Relaxed structures from a DFT study of interstitial Fe in GaAl3P4 (P-43m)

They can include metastable forms and reference structures, such as a clean host or a free molecule. Learned potentials proposed many of the starting structures, and made any amorphous part.

A periodic cell (Al18FeGa6P24, charge +1, atomic moments summing to 2.8 μB), relaxed in r2SCAN with forces of up to 0.38 eV/Å left:
49
Lattice="-5.4726 -5.4726 5.4726 -5.4726 5.4726 5.4726 -5.4726 0 -10.9453" pbc="T T T"
P -6.897 1.319 -6.886
Al -8.258 -2.753 -5.501
Ga -5.505 -0.098 -5.517
Al -8.287 2.707 -5.503
P -9.602 -4.146 -4.137
P -6.871 -1.413 -4.124
P -9.628 1.34 -4.13
P -4.118 1.318 -4.128
Al -10.998 -2.786 -2.815
Al -8.202 0.011 -2.813
Al -10.996 2.707 -2.767
Al -2.735 -0.051 -2.736
Al -5.496 2.713 -2.735
P -4.126 -1.398 -1.392
P -9.578 -1.332 -1.399
P -6.869 1.338 -1.398
P -12.375 1.357 -1.401
P -9.601 4.054 -1.413
Fe -10.829 -2.691 -0.162
Al -8.157 -2.791 -0.008
Ga -5.487 -0.025 -0.035
Ga -10.988 0.081 -0.012
Al -8.226 2.713 -0.029
P -12.348 -1.397 1.336
P -6.847 -1.387 1.341
P -4.138 1.353 1.334
P -6.865 4.078 1.336
P -9.583 1.362 1.357
Al -5.497 -2.772 2.706
Al -2.808 -0.052 2.675
Al -13.725 -0.019 2.723
Al -8.224 -0.03 2.705
Al -10.959 2.715 2.718
Al -5.507 2.704 2.711
P -6.87 -4.123 4.076
P -9.594 -1.39 4.066
P -4.145 -1.399 4.076
P -12.324 1.328 4.062
P -6.875 1.343 4.075
P -4.14 4.077 4.069
Al -8.242 -2.763 5.438
Ga -10.96 -0.032 5.446
Ga -5.513 -0.032 5.434
Al -8.235 2.705 5.447
Ga -5.508 5.443 5.434
P -6.886 -1.387 6.806
P -9.604 1.343 6.808
P -6.873 4.084 6.812
Al -8.251 -0.029 8.176

A periodic cell (Al18FeGa6P24, atomic moments summing to 2.1 μB), relaxed in r2SCAN with forces of up to 0.20 eV/Å left:
49
Lattice="-5.4726 -5.4726 5.4726 -5.4726 5.4726 5.4726 -5.4726 0 -10.9453" pbc="T T T"
P -6.829 1.401 -6.849
Al -8.204 -2.687 -5.516
Ga -5.429 0.039 -5.496
Al -8.206 2.766 -5.497
P -9.554 -4.052 -4.108
P -6.857 -1.306 -4.134
P -9.587 1.419 -4.132
Al -10.954 2.764 -2.752
Al -10.948 -2.692 -2.746
Al -5.476 -2.714 -2.724
Fe -8.049 -2.65 -2.658
Al -13.668 0.036 -2.747
Al -2.731 0.042 -2.749
Al -8.213 0.102 -2.744
P -9.588 -1.293 -1.397
P -4.106 -1.327 -1.388
P -12.309 1.397 -1.374
P -6.824 1.419 -1.371
P -9.578 4.112 -1.385
Al -8.191 -2.7 -0.036
Ga -10.959 0.04 0.028
Ga -5.466 0.038 -0.01
Al -8.202 2.77 -0.006
P -6.846 -1.329 1.341
P -9.559 -4.057 1.353
P -12.316 -1.357 1.356
P -1.37 -1.334 1.36
P -9.572 1.407 1.366
P -4.093 1.407 1.359
P -6.837 4.133 1.37
Al -10.933 -2.701 2.726
Al -5.478 -2.689 2.713
Al -13.67 -0.011 2.733
Al -8.201 0.04 2.724
Al -2.728 0.041 2.727
Al -5.465 2.765 2.73
P -6.833 -4.062 4.086
P -9.558 -1.34 4.086
P -4.11 -1.328 4.078
P -12.287 1.317 4.119
P -6.836 1.405 4.095
Ga -5.474 -5.443 5.455
Al -8.199 -2.705 5.458
Ga -10.891 0.006 5.508
Ga -5.471 0.031 5.46
Al -8.206 2.778 5.451
P -6.84 -1.334 6.825
P -9.555 1.421 6.844
P -9.565 -1.332 9.558

A periodic cell (Al18FeGa6P24, atomic moments summing to 2.1 μB), relaxed in r2SCAN:
49
Lattice="-5.4726 -5.4726 5.4726 -5.4726 5.4726 5.4726 -5.4726 0 -10.9453" pbc="T T T"
Al -8.21 -0.011 -8.197
P -6.845 1.37 -6.831
P -9.549 4.066 -6.839
Al -8.21 -2.757 -5.475
Ga -5.475 -0.017 -5.467
Al -8.257 2.661 -5.41
P -9.557 -4.156 -4.124
P -12.328 -1.405 -4.063
P -6.849 -1.392 -4.098
P -9.605 1.317 -4.071
P -4.102 1.339 -4.095
P -12.315 4.084 -4.094
Al -10.897 -2.81 -2.774
Al -5.487 -2.75 -2.723
Al -8.214 -0.035 -2.719
Al -2.735 -0.024 -2.731
Al -10.957 2.712 -2.722
Al -5.47 2.703 -2.735
P -9.581 -1.412 -1.371
P -4.106 -1.389 -1.366
P -12.33 1.348 -1.371
P -6.844 1.343 -1.362
P -9.578 4.078 -1.362
Fe -12.303 -1.398 -1.348
Al -8.221 -2.768 0.006
Ga -5.477 -0.026 0.007
Al -8.2 2.723 0
Ga -10.902 0.022 0.052
P -12.322 -1.413 1.376
P -6.853 -1.392 1.373
P -4.109 1.337 1.374
P -9.562 1.365 1.394
P -6.835 4.079 1.38
Al -5.487 -2.75 2.747
Al -13.679 -0.038 2.737
Al -5.462 2.704 2.746
Al -8.205 -0.031 2.754
P -6.844 -4.128 4.111
P -9.576 -1.398 4.114
P -4.112 -1.39 4.11
P -12.323 1.341 4.104
P -6.846 1.344 4.118
Al -8.212 -2.768 5.494
Ga -10.955 -0.028 5.466
Ga -5.495 -0.044 5.493
Al -8.207 2.725 5.474
Ga -5.468 5.432 5.462
P -9.603 1.37 6.825
Al -8.257 0.027 8.175

A periodic cell (Al18FeGa6P24, atomic moments summing to 3.1 μB), relaxed in r2SCAN:
49
Lattice="-5.4726 -5.4726 5.4726 -5.4726 5.4726 5.4726 -5.4726 0 -10.9453" pbc="T T T"
P -6.842 1.332 -6.835
P -9.563 4.067 -6.837
Al -8.205 -2.758 -5.479
Ga -5.473 -0.045 -5.462
Al -8.288 2.628 -5.422
P -9.544 -4.19 -4.149
P -12.329 -1.409 -4.083
P -6.857 -1.399 -4.092
P -9.618 1.289 -4.061
P -4.105 1.331 -4.098
P -12.315 4.075 -4.088
Al -10.911 -2.857 -2.824
Al -5.488 -2.726 -2.693
Al -8.227 -0.051 -2.71
Al -2.733 -0.013 -2.73
Al -10.955 2.713 -2.719
Al -5.47 2.695 -2.742
P -9.64 -1.405 -1.359
P -4.102 -1.369 -1.358
P -6.854 1.345 -1.366
P -9.573 4.07 -1.366
Fe -12.268 -1.401 -1.323
P -12.303 1.315 -1.35
Al -8.235 -2.771 0.007
Ga -5.481 -0.013 0.008
Al -8.172 2.745 0.004
Ga -10.832 0.093 0.132
P -12.306 -1.403 1.335
P -6.867 -1.383 1.365
P -4.115 1.34 1.377
P -6.82 4.102 1.382
P -9.509 1.44 1.452
Al -5.5 -2.744 2.736
Al -13.673 -0.054 2.728
Al -2.747 -0.033 2.74
Al -5.472 2.702 2.736
Al -8.193 -0.017 2.767
P -6.848 -4.116 4.11
P -9.586 -1.388 4.102
P -4.109 -1.401 4.11
P -12.332 1.346 4.1
P -6.836 1.35 4.122
Al -8.235 -2.771 5.478
Ga -5.492 -0.056 5.476
Ga -10.949 -0.005 5.467
Al -8.206 2.732 5.464
Ga -5.494 5.419 5.454
P -9.601 1.393 6.82
Al -8.268 0.015 8.162

A periodic cell (Al36FeGa12P48, atomic moments summing to 2.1 μB), relaxed in r2SCAN:
97
Lattice="5.4726 10.9453 5.4726 5.4726 5.4726 -10.9453 -5.4726 10.9453 -5.4726" pbc="T T T"
Al 0.002 13.68 -13.676
P 1.362 15.054 -12.31
Al 2.736 8.213 -10.942
Ga -0.001 10.945 -10.945
Al 2.731 13.682 -10.949
Ga -0.005 16.413 -10.941
Al 2.737 19.151 -10.917
P 4.107 9.581 -9.582
P 1.371 12.315 -9.578
P -1.372 15.046 -9.571
P 4.093 15.046 -9.574
P 1.363 17.779 -9.577
P 4.111 20.526 -9.579
Al 2.736 5.471 -8.204
Al 0.003 8.208 -8.21
Al 5.445 8.205 -8.207
Al -2.73 10.944 -8.21
Al 2.736 10.94 -8.216
Al 0 13.676 -8.212
Al 5.475 13.683 -8.214
Al 2.731 16.416 -8.208
Al 0.003 19.147 -8.208
Al 5.473 19.158 -8.208
Al 2.741 21.882 -8.206
P 4.101 12.317 -6.856
P 4.102 6.835 -6.836
P 1.375 9.574 -6.846
P 6.838 9.582 -6.837
P -1.361 12.309 -6.845
P 1.37 15.039 -6.842
P 6.843 15.046 -6.841
P 4.101 17.788 -6.847
P 1.367 20.519 -6.842
P 6.842 20.523 -6.841
P 4.099 23.261 -6.843
Al 2.736 2.736 -5.47
Ga 0 5.473 -5.475
Al -2.73 8.208 -5.471
Al 2.736 8.204 -5.475
Ga 0.005 10.94 -5.478
Ga 5.458 10.959 -5.459
Al -2.733 13.677 -5.501
Al 2.738 13.675 -5.471
Al 8.214 13.682 -5.472
Ga 0.013 16.43 -5.487
Ga 5.473 16.419 -5.474
Al 2.735 19.15 -5.473
P 1.37 6.842 -4.104
P -1.363 9.58 -4.112
P 4.105 9.566 -4.104
P -4.109 12.317 -4.113
P 1.37 12.306 -4.11
P 6.854 12.314 -4.1
P 4.105 15.047 -4.107
P 9.575 15.047 -4.094
P -1.363 15.057 -4.107
P 1.372 17.786 -4.092
P 6.845 17.787 -4.102
P 4.103 20.518 -4.106
Al 0.004 2.74 -2.737
Al -2.735 5.47 -2.736
Al 2.73 5.468 -2.737
Al -0.002 8.208 -2.743
Al -2.737 10.919 -2.739
Al 2.74 10.943 -2.742
Fe -2.729 13.694 -2.74
Al 0.029 13.677 -2.737
Al 5.473 13.679 -2.737
Al 2.74 16.409 -2.732
Al 0.001 19.155 -2.731
P 1.365 4.109 -1.366
P -1.374 6.849 -1.375
P 4.09 6.844 -1.372
P 1.374 9.573 -1.381
P -1.367 12.309 -1.367
P 4.099 12.316 -1.372
P 6.841 15.046 -1.369
P 1.367 15.052 -1.363
P -1.363 17.788 -1.364
P 4.103 17.788 -1.375
P 1.379 20.521 -1.37
Ga -0.005 5.476 -0.006
Al 2.732 8.209 0.002
Ga 0.016 10.928 0.015
Ga 5.472 10.947 0
Al 2.738 13.686 0
Ga 0.006 16.423 0.005
P 1.363 6.841 1.363
P 4.105 9.574 1.368
P 1.376 12.321 1.375
P 6.844 12.314 1.372
P 4.106 15.05 1.369
P 1.375 17.793 1.374
Al 2.737 5.503 2.737
Al 2.738 10.94 2.738
P 4.099 12.325 4.098
Ga 5.457 10.932 5.459

A periodic cell (Al36FeGa12P48, atomic moments summing to 2.1 μB), relaxed in r2SCAN:
97
Lattice="5.4726 10.9453 5.4726 5.4726 5.4726 -10.9453 -5.4726 10.9453 -5.4726" pbc="T T T"
P 1.342 17.753 -15.019
Al 0 13.676 -13.676
Al 2.741 16.401 -13.666
P 1.365 15.043 -12.305
P 4.102 17.787 -12.313
P 4.096 23.257 -12.317
Al 2.739 8.203 -10.942
Al -2.729 13.683 -10.925
Al 2.748 13.681 -10.949
Ga -0.001 16.412 -10.925
Al 2.737 19.154 -10.944
P 4.11 9.571 -9.578
P 1.397 12.28 -9.601
P 6.841 12.317 -9.569
P 4.104 15.05 -9.574
P 1.374 17.789 -9.575
P 6.843 17.784 -9.573
P 4.105 20.522 -9.576
P 6.844 23.258 -9.572
P -1.366 15.047 -9.542
Al 0.059 13.633 -8.252
Al 0.002 8.207 -8.208
Al 5.465 8.208 -8.195
Al 2.749 10.929 -8.201
Al -2.73 10.959 -8.2
Al 5.472 13.682 -8.206
Al 2.727 16.41 -8.209
Al 0 19.143 -8.209
Al 5.472 19.148 -8.212
Al 2.736 21.885 -8.206
P 1.368 15.037 -6.851
P 4.1 6.835 -6.836
P 1.364 9.579 -6.839
P 6.842 9.576 -6.839
P -1.371 12.349 -6.841
P 4.103 12.314 -6.841
P 6.84 15.05 -6.838
Fe -1.353 15.051 -6.825
P 4.099 17.785 -6.848
P 1.365 20.519 -6.842
P 6.843 20.512 -6.845
P 4.098 23.261 -6.839
Al -2.738 8.207 -5.468
Al 2.74 8.215 -5.477
Ga 5.472 10.942 -5.469
Ga -0.002 10.962 -5.472
Al 2.73 13.677 -5.473
Al 8.204 13.675 -5.471
Ga 5.47 16.418 -5.471
Ga 10.932 16.404 -5.475
Al 2.746 19.162 -5.48
Ga 5.468 21.877 -5.483
Al -2.783 13.633 -5.411
Ga 0.046 16.467 -5.425
P 1.342 6.862 -4.129
P -1.369 9.578 -4.106
P 4.104 9.573 -4.1
P 1.373 12.315 -4.097
P 6.843 12.311 -4.1
P -1.38 15.038 -4.103
P 4.106 15.042 -4.104
P 9.571 15.039 -4.1
P 1.39 17.803 -4.08
P 6.844 17.785 -4.099
P 4.103 20.524 -4.098
Al 2.693 5.519 -2.777
Al 0.017 2.738 -2.727
Al -0.007 8.215 -2.73
Al 2.737 10.939 -2.733
Al -0.003 13.677 -2.74
Al 5.476 13.675 -2.732
Al 2.744 16.398 -2.726
Al 8.208 16.41 -2.732
Al -0.01 19.162 -2.725
P 1.4 4.102 -1.364
P -1.365 6.835 -1.37
P 4.089 6.843 -1.382
P 1.371 9.573 -1.366
P 4.103 12.311 -1.369
P 1.366 15.042 -1.364
P 6.845 15.042 -1.363
P 4.097 17.789 -1.374
P 1.373 20.523 -1.368
Ga 0.017 5.467 0.002
Al 2.734 8.198 0.002
Ga 0.002 10.943 0.002
Ga 5.476 10.946 0.005
Al 2.738 13.674 0.005
Ga 0 16.419 0
Ga 5.461 16.409 -0.009
P 4.102 9.574 1.366
P 6.846 12.316 1.375
P 4.107 15.043 1.374
Al 2.733 5.465 2.729
Al 2.738 10.94 2.737
Al 2.739 16.411 2.737
P 4.104 12.316 4.1

A periodic cell (Al18FeGa6P24, charge -1, atomic moments summing to 1.7 μB), relaxed in r2SCAN:
49
Lattice="-5.4726 -5.4726 5.4726 -5.4726 5.4726 5.4726 -5.4726 0 -10.9453" pbc="T T T"
P -6.881 1.337 -6.852
Al -8.251 -2.75 -5.483
Ga -5.519 -0.025 -5.483
Al -8.247 2.707 -5.487
P -9.646 -4.131 -4.137
P -6.886 -1.385 -4.106
P -4.145 1.346 -4.111
P -9.622 1.351 -4.117
Al -5.52 -2.765 -2.75
Al -8.255 -0.01 -2.751
Al -10.989 -2.756 -2.736
Al -2.781 -0.029 -2.74
Al -10.994 2.706 -2.743
Al -5.513 2.716 -2.748
P -6.891 -4.125 -1.381
P -9.607 -1.388 -1.384
P -4.151 -1.402 -1.38
P -12.359 1.343 -1.368
P -6.877 1.348 -1.38
P -9.619 4.084 -1.387
Al -8.252 -2.757 -0.007
Ga -10.983 -0.023 -0.017
Ga -5.512 -0.031 -0.004
Al -8.251 2.713 -0.019
P -4.139 1.35 1.343
P -12.357 -1.389 1.354
P -6.886 -1.394 1.364
P -1.422 -1.399 1.366
P -9.613 1.349 1.358
P -6.887 4.08 1.353
Al -5.515 -2.759 2.732
Al -13.735 -0.01 2.709
Al -8.249 -0.027 2.729
Al -2.785 -0.008 2.716
Al -5.509 2.712 2.714
P -6.886 -4.145 4.077
P -9.613 -1.397 4.092
P -4.086 -1.399 4.053
P -6.885 1.351 4.085
P -4.138 4.069 4.081
Ga -5.526 5.4 5.449
Al -8.222 -2.751 5.464
Fe -5.571 -2.5 5.452
Ga -10.986 -0.031 5.454
Ga -5.518 -0.012 5.454
Al -8.253 2.712 5.464
P -9.627 1.345 6.824
P -6.928 -1.387 6.904
Al -8.263 -0.001 8.204

A periodic cell (Al18FeGa6P24, charge +2, atomic moments summing to 3.5 μB), relaxed in r2SCAN:
49
Lattice="-5.4726 -5.4726 5.4726 -5.4726 5.4726 5.4726 -5.4726 0 -10.9453" pbc="T T T"
P -6.873 1.354 -6.809
Al -8.236 -2.719 -5.55
Ga -5.416 0.048 -5.504
Al -8.243 2.748 -5.471
P -9.594 -4.097 -4.086
P -6.849 -1.361 -4.095
P -9.605 1.388 -4.106
P -4.119 1.372 -4.067
Al -11.061 -2.724 -2.726
Fe -8.22 -2.718 -2.729
Al -2.737 0.004 -2.721
Al -8.224 0.099 -2.726
Al -10.965 2.748 -2.739
Al -5.483 2.746 -2.708
P -6.856 -4.093 -1.362
P -9.593 -1.367 -1.35
P -12.329 1.374 -1.379
P -4.102 -1.344 -1.341
P -6.844 1.386 -1.341
P -9.591 4.079 -1.349
Ga -5.48 0.013 0.019
Ga -0.09 -0.034 -0.037
Al -8.201 2.749 0.025
Al -8.212 -2.719 0.104
Ga -11.026 0.048 0.052
P -12.324 -1.393 1.372
P -1.395 -1.36 1.393
P -6.84 -1.342 1.396
P -9.572 1.355 1.363
P -4.121 1.386 1.376
P -6.845 4.128 1.378
Al -5.484 -2.727 2.749
Al -13.694 -0.078 2.746
Al -2.766 0.015 2.734
Al -10.857 2.75 2.747
Al -5.487 2.742 2.747
Al -8.208 0.014 2.762
P -6.864 -4.079 4.107
P -9.578 -1.362 4.103
P -4.132 -1.339 4.103
P -6.853 1.387 4.118
Al -8.229 -2.732 5.485
Ga -10.884 -0.028 5.526
Ga -5.495 0.016 5.476
Al -8.217 2.74 5.483
P -6.871 -1.343 6.838
P -9.581 1.394 6.862
Al -8.236 0.005 8.218
P -9.598 -1.349 9.589

A periodic cell (Al18FeGa6P24, atomic moments summing to 2.1 μB), relaxed in r2SCAN:
49
Lattice="-5.4726 -5.4726 5.4726 -5.4726 5.4726 5.4726 -5.4726 0 -10.9453" pbc="T T T"
P -6.86 -1.368 -9.553
P -6.847 1.375 -6.837
Al -8.218 -2.702 -5.463
Ga -5.482 0.01 -5.463
Al -8.222 2.725 -5.464
P -9.596 -4.099 -4.096
P -6.845 -1.355 -4.089
P -9.596 1.376 -4.09
Al -10.962 -2.726 -2.725
Al -5.483 -2.722 -2.726
Al -8.217 0.015 -2.731
Al -2.752 0.013 -2.729
Al -10.953 2.745 -2.728
Al -5.478 2.742 -2.725
P -6.848 -4.086 -1.362
P -9.579 -1.367 -1.374
P -4.114 -1.354 -1.357
P -12.315 1.373 -1.36
P -6.856 1.385 -1.36
P -9.594 4.109 -1.358
Al -8.217 -2.725 0.008
Fe -13.688 0.016 0.016
Ga -10.908 0.007 0.011
Ga -5.483 0.016 0.009
Ga -0.059 0.008 0.006
Al -8.216 2.755 0.01
P -9.587 -4.09 1.372
P -12.319 -1.356 1.379
P -6.853 -1.353 1.375
P -9.577 1.391 1.385
P -4.111 1.385 1.377
P -6.851 4.125 1.379
Al -5.485 -2.721 2.744
Al -8.215 0.014 2.747
Al -2.751 0.014 2.748
Al -5.491 2.741 2.741
Al -13.69 0.008 2.767
P -6.861 -4.082 4.105
P -4.12 -1.357 4.108
P -9.589 -1.347 4.11
P -6.854 1.383 4.12
P -4.123 4.116 4.11
Al -8.224 -2.718 5.479
Ga -10.955 0.017 5.482
Ga -5.484 0.01 5.48
Al -8.223 2.748 5.485
P -6.848 -1.362 6.847
P -9.592 1.387 6.854
Al -8.223 0.006 8.198

A periodic cell (Al18FeGa6P24, charge +1, atomic moments summing to 2.8 μB), relaxed in r2SCAN:
49
Lattice="-5.4726 -5.4726 5.4726 -5.4726 5.4726 5.4726 -5.4726 0 -10.9453" pbc="T T T"
P -6.835 1.369 -6.846
Al -8.197 -2.658 -5.486
Ga -5.485 0.01 -5.453
Al -8.228 2.683 -5.479
P -9.583 -4.109 -4.098
P -6.844 -1.353 -4.08
P -9.588 1.363 -4.089
Al -10.929 2.773 -2.769
Al -10.968 -2.7 -2.716
Al -5.476 -2.724 -2.723
Al -8.211 0.014 -2.72
Al -2.754 0.008 -2.73
Al -5.456 2.724 -2.712
P -9.572 -1.366 -1.361
P -4.114 -1.357 -1.361
P -12.291 1.418 -1.383
P -6.854 1.383 -1.357
P -6.837 -4.075 -1.341
P -9.602 4.102 -1.342
Al -8.211 -2.721 0.025
Fe -13.698 0.018 0.012
Ga -10.892 0.036 -0.009
Ga -5.483 0.005 0.005
Ga -0.106 -0.012 -0.011
Al -8.213 2.748 0.013
P -9.584 -4.095 1.372
P -12.335 -1.355 1.398
P -1.409 -1.366 1.386
P -6.852 -1.35 1.383
P -9.574 1.388 1.388
P -4.108 1.376 1.365
P -6.857 4.124 1.375
Al -5.486 -2.722 2.741
Al -2.761 0.017 2.749
Al -5.505 2.722 2.699
Al -13.68 0.004 2.84
Al -8.212 0.014 2.751
P -6.869 -4.079 4.101
P -9.588 -1.349 4.109
P -4.13 -1.348 4.108
P -6.849 1.389 4.115
P -4.143 4.084 4.112
Al -8.229 -2.717 5.479
Ga -10.953 0.008 5.487
Ga -5.493 0.015 5.479
Al -8.233 2.74 5.476
P -6.856 -1.357 6.85
P -9.593 1.38 6.857
Al -8.218 0.02 8.201

A periodic cell (Al18FeGa6P24, charge +3, atomic moments summing to 4.1 μB), relaxed in r2SCAN:
49
Lattice="-5.4726 -5.4726 5.4726 -5.4726 5.4726 5.4726 -5.4726 0 -10.9453" pbc="T T T"
P -6.832 1.351 -6.852
Al -8.219 -2.592 -5.463
Al -8.222 2.621 -5.464
Ga -5.48 0.017 -5.442
P -9.573 -4.113 -4.107
P -6.829 -1.35 -4.072
P -9.611 1.351 -4.074
Al -10.914 2.797 -2.768
Al -10.999 -2.678 -2.688
Al -5.473 -2.723 -2.71
Al -8.196 0.022 -2.723
Al -2.771 0.01 -2.727
Al -5.426 2.699 -2.667
P -9.548 -1.38 -1.379
P -4.122 -1.347 -1.359
P -6.858 1.388 -1.355
P -6.834 -4.079 -1.34
P -15.044 -1.345 -1.344
P -12.339 1.36 -1.346
P -9.605 4.093 -1.32
Al -8.2 -2.726 0.034
Fe -13.689 0.017 0.012
Ga -10.801 0.008 0.014
Ga -5.484 0.011 0.008
Ga -0.166 0.01 0
Al -8.191 2.748 0.027
P -9.592 -4.083 1.367
P -1.419 -1.378 1.396
P -12.344 -1.347 1.364
P -6.846 -1.346 1.375
P -9.564 1.399 1.4
P -4.109 1.388 1.373
P -6.852 4.141 1.389
Al -5.493 -2.72 2.726
Al -8.195 0.01 2.745
Al -2.772 0.021 2.741
Al -5.541 2.698 2.687
Al -13.69 0.007 2.881
P -6.874 -4.071 4.088
P -9.583 -1.334 4.102
P -4.137 -1.35 4.092
P -6.851 1.392 4.127
Al -8.246 -2.727 5.465
Ga -10.955 -0.005 5.479
Ga -5.489 0.017 5.459
Al -8.244 2.748 5.459
P -6.836 -1.379 6.812
P -9.607 1.391 6.831
Al -8.223 0.007 8.084

A periodic cell (Al36FeGa12P48, charge +2, atomic moments summing to 3.5 μB), relaxed in r2SCAN with forces of up to 0.15 eV/Å left:
97
Lattice="5.4726 10.9453 5.4726 5.4726 5.4726 -10.9453 -5.4726 10.9453 -5.4726" pbc="T T T"
P 1.37 17.797 -15.028
Al 2.708 16.422 -13.578
P 4.09 12.319 -12.316
P 1.351 15.026 -12.292
P 4.113 17.79 -12.3
P 4.106 23.266 -12.302
Ga 0.006 10.952 -10.957
Ga 5.465 21.866 -10.951
Al 2.719 8.216 -10.937
Al 2.74 13.678 -10.925
Ga 0.001 16.428 -10.936
Ga 5.478 16.412 -10.929
Al 2.735 19.152 -10.933
P 4.102 9.586 -9.59
P 1.364 12.308 -9.565
P 4.106 15.046 -9.572
P -1.382 15.059 -9.58
P 1.37 17.786 -9.571
P 6.843 17.788 -9.571
P 4.101 20.518 -9.574
P 6.828 23.232 -9.564
Al 2.723 5.477 -8.199
Al 5.444 8.267 -8.176
Al 2.749 10.952 -8.209
Al 0.036 13.739 -8.243
Al 5.474 13.681 -8.207
Al 2.74 16.416 -8.211
Al 8.192 16.407 -8.209
Al 0.003 19.152 -8.209
Al 5.47 19.15 -8.209
Al 2.733 21.884 -8.214
Al 5.472 24.611 -8.202
P 4.111 6.839 -6.851
P 1.391 9.549 -6.863
P 9.556 17.805 -6.856
P 6.856 9.584 -6.836
P -1.359 12.329 -6.847
P 4.105 12.316 -6.843
P 6.836 15.047 -6.839
P 1.372 15.056 -6.828
P 4.101 17.784 -6.847
P 1.369 20.52 -6.846
P 6.839 20.52 -6.843
P 4.097 23.255 -6.846
Ga 0.006 5.456 -5.463
Al 2.759 8.204 -5.465
Fe -2.734 10.913 -5.472
Ga 5.469 10.947 -5.47
Ga 0.128 10.953 -5.501
Al 2.752 13.684 -5.475
Al 8.189 13.676 -5.474
Al -2.74 13.761 -5.477
Ga -0.001 16.429 -5.473
Ga 5.469 16.418 -5.477
Al 2.735 19.149 -5.491
Ga 10.82 16.433 -5.449
P 1.366 6.851 -4.111
P -1.371 9.576 -4.11
P 4.11 9.575 -4.102
P 1.388 12.323 -4.088
P 6.839 12.309 -4.103
P 4.11 15.048 -4.107
P 9.559 15.03 -4.082
P -1.358 15.058 -4.094
P 1.385 17.79 -4.1
P 6.841 17.783 -4.104
P 4.118 20.507 -4.122
Al -0.042 19.109 -2.781
Al 2.757 21.901 -2.838
Al 2.738 5.486 -2.734
Al 0.043 8.179 -2.687
Al 2.753 10.934 -2.729
Al -0.002 13.678 -2.731
Al 5.474 13.678 -2.74
Al 2.731 16.39 -2.743
Al 5.472 19.14 -2.745
P 1.355 4.117 -1.383
P 4.103 6.847 -1.368
P 1.377 9.582 -1.359
P 4.107 12.315 -1.373
P 1.368 15.037 -1.368
P 6.838 15.048 -1.369
P 4.115 17.759 -1.387
P 1.375 20.53 -1.356
Ga 0.003 5.488 0.003
Al 2.742 8.203 0.007
Ga 5.472 10.939 -0.016
Al 2.736 13.668 -0.001
Al 8.215 13.687 -0.014
Al 2.744 19.032 0.005
P 1.373 6.845 1.373
P 4.107 9.587 1.372
P 6.835 12.326 1.351
P 4.102 15.04 1.366
Al 2.738 5.48 2.738
Al 5.473 13.682 2.729
Al 2.743 16.398 2.741

A periodic cell (Al36FeGa12P48, charge -1, atomic moments summing to 1.6 μB), relaxed in r2SCAN:
97
Lattice="5.4726 10.9453 5.4726 5.4726 5.4726 -10.9453 -5.4726 10.9453 -5.4726" pbc="T T T"
Al 0.007 13.692 -13.677
P 1.368 15.072 -12.324
P 4.107 17.788 -12.287
Al 2.733 13.698 -10.96
Al 2.756 8.216 -10.934
Ga 0.003 10.951 -10.946
Ga 5.468 10.951 -10.945
Ga -0.004 16.412 -10.943
Al 2.743 19.152 -10.916
Ga 5.466 27.347 -10.95
P 4.124 9.578 -9.564
P 1.376 12.325 -9.584
P 6.839 12.302 -9.563
P -1.374 15.047 -9.569
P 4.102 15.04 -9.569
P 1.361 17.782 -9.576
P 6.843 17.787 -9.571
P 4.115 20.534 -9.576
Al 2.747 5.473 -8.206
Al 0.005 8.212 -8.209
Al 5.513 8.206 -8.203
Al -2.731 10.944 -8.205
Al 2.743 10.945 -8.218
Al 0.004 13.68 -8.209
Al 5.471 13.671 -8.205
Al 2.734 16.415 -8.216
Al 5.476 19.161 -8.21
Al 2.741 21.887 -8.209
P -1.357 12.309 -6.851
P 4.102 17.79 -6.85
P 4.119 6.839 -6.849
P 1.379 9.577 -6.847
P 6.844 9.58 -6.81
P 4.093 12.319 -6.84
P 1.374 15.048 -6.844
P 6.843 15.043 -6.84
P 1.365 20.522 -6.846
P 6.849 20.519 -6.835
P 4.101 23.266 -6.846
Al 2.737 2.738 -5.469
Ga 0 5.479 -5.472
Al -2.729 8.226 -5.463
Al 2.751 8.205 -5.485
Ga 0.006 10.943 -5.475
Ga 5.462 10.947 -5.469
Al -2.739 13.673 -5.503
Al 2.719 13.675 -5.461
Al 8.212 13.663 -5.478
Ga 0.006 16.419 -5.48
Ga 5.473 16.418 -5.474
Al 2.736 19.154 -5.475
P 1.374 6.851 -4.109
P -1.368 9.6 -4.099
P 4.097 9.577 -4.102
P -4.115 12.32 -4.143
P 1.353 12.314 -4.093
P 6.841 12.312 -4.098
P 4.101 15.049 -4.104
P 9.567 15.038 -4.105
P -1.376 15.058 -4.14
P 1.374 17.786 -4.104
P 6.849 17.789 -4.104
P 4.104 20.522 -4.109
Al 0.003 2.742 -2.734
Al -2.735 5.473 -2.736
Al 2.732 5.473 -2.735
Al -0.003 8.22 -2.744
Al 5.47 8.206 -2.743
Al 2.725 10.945 -2.737
Al -2.74 10.989 -2.741
Fe -2.73 13.691 -2.74
Al -0.042 13.684 -2.742
Al 5.473 13.683 -2.734
Al -2.734 16.386 -2.734
Al 2.73 16.412 -2.73
Al -0.001 19.142 -2.737
P 1.362 4.116 -1.371
P 4.1 6.844 -1.371
P -1.372 6.853 -1.377
P 1.378 9.567 -1.367
P 4.095 12.318 -1.369
P 1.35 15.049 -1.38
P 6.841 15.052 -1.368
P -1.369 17.775 -1.379
P 4.099 17.795 -1.372
P 1.371 20.515 -1.38
Al 2.729 8.191 0.01
Ga 0.006 10.926 0.007
Ga 5.469 10.943 0.001
Al 2.719 13.689 -0.008
Ga 0.007 16.425 0
P 4.1 9.57 1.369
P 6.841 12.313 1.372
P 4.101 15.047 1.363
P 1.377 17.798 1.372
Al 2.736 10.942 2.738
P 4.104 12.315 4.098
